Simulation summary

hybrid DFT (HSE06) predicts that near-interfacial V_O in an amorphous La2O3/HfO2 bilayer, both layers amorphous (at a depth of 0.5 Å in amorphous La2O3 from interface 1, with 1 Hf and 3 La nearest neighbors) (remark: one site in one model; the glass itself may hold the carrier; this method missed its lab check; includes rebonding) has a vertical charge transition level above the VBM of amorphous La2O3 (charge 0 → -1) of 4.98 eV, a reorganisation energy released in charge state -1 after vertical charge transition from 0 of 0.69 eV, a vertical charge transition level above the VBM of amorphous La2O3 (charge -1 → 0) of 3.50 eV, a reorganisation energy released in charge state 0 after vertical charge transition from -1 of 0.79 eV and a ΔQ (0/-1) of 13.5 amu^½ Å.